Task: estimate the rVV10 result for AsSeCl (C2/m).
Answer: shortest Se nearest-neighbour distance 2.590 Å and maximum distance from Se to its first-shell neighbors 2.618 Å

Task: estimate the r²SCAN result for AuLaSe₂ (C2/m).
Answer: shortest Se nearest-neighbour distance 2.418 Å and maximum distance from Se to its first-shell neighbors 2.418 Å

Task: estimate the HSE06 result for Mg₈SeSTe₆ (Pm).
Answer: shortest Se nearest-neighbour distance 2.584 Å and maximum distance from Se to its first-shell neighbors 2.586 Å

Task: estimate the r²SCAN result for HgIn₄SeTe₂ (P2/m).
Answer: shortest Se nearest-neighbour distance 2.920 Å and maximum distance from Se to its first-shell neighbors 2.989 Å

Q: What does r²SCAN give for AcSr₂NaTe₂Se₂ (P2/m)?
A: The shortest Se nearest-neighbour distance is 3.175 Å and the maximum distance from Se to its first-shell neighbors is 3.383 Å.